Computed values

Q: What does OFR2 give for Ge4STe3 (R3m)?
A: The heat of formation is -0.08 eV atom⁻¹.